At the r2SCAN level, the (11-20) surface of Sc2CSe [R3m] (5.6 Å film) shows an ionization potential of 3.67 eV.
At the HSE06 level, the (001) surface of ScPtAl [Pnma] (3.8 Å film) (remark: doubtful: it includes the strain energy of another functional's geometry) shows a surface formation energy of 1.58 J m⁻².
According to r2SCAN, a (10-10)-oriented surface of NiAs-type AlP (12.4 Å film) has an average nearest-neighbour interatomic distance of 2.479 Å, an extent of the slab's atomic coordinates along the surface normal of 11.53 Å and a shortest nearest-neighbor distance of 2.442 Å.
According to MACE-MPA-0 (machine-learned potential), the Cr_Ge defect in Hf2Ge [I4/mcm] (1 in 8) has a substitution energy E_sub of 2.37 eV.
At the r2SCAN level, the Sb_Pb defect in dugganite-type Pb3Zn3V2TeO14 (1 in 6) shows a total spin magnetic moment of the cell of 1 μB and a largest local magnetic moment (spin contribution) of 0.148 μB.
At the HSE06 level, a (110)-oriented film of Sr4RhAg2 (about 13 Å thick (on the ordered crystal's own axes)) shows an electron work function of 2.60 eV.
At the PET-MAD-S 1.6 (machine-learned potential) level, LaAuAgGe2 [I-4m2] shows a volume of 20.7 Å³ per atom.
At the HSE06 level, a (11-20)-oriented film of BaAgSi (about 11 Å thick (on the ordered crystal's own axes), with Cu for the outermost Ag) shows an electron work function of 3.04 eV.